First-principles data

TiNbAlC [P-6m2], neutral Ti vacancy, under +0.5% of biaxial strain in the (0001) plane, 32-atom cell, from the pure elements by PET-MAD-S 1.6 (machine-learned potential) => defect formation enthalpy ΔHf 4.78 eV
CuPSr [P6_3/mmc, No. 194], Sn-on-P substitution (Sn(P)), 1/8 substitution by r²SCAN => unit cell dimension a 4.142 angstrom, unit-cell parameter c 8.671 angstrom, mean dopant–neighbour distance over the 3 closest atoms 2.552 angstrom, atomic volume change ΔΩ/Ω0 3.767 %
MoSi2-type CuZr2(001), 11.0 Å thick by DFT-LDA (remark: doubtful: it includes the strain energy of another functional's geometry) => surface formation energy 2.40 J m-2
boron nitride, Ge-on-N substitution (Ge(N)) in a sheet, 1/16 substitution by DFT-LDA => net magnetic moment of the simulation cell (spin only) 1 μB, largest on-site spin moment 0.750 μB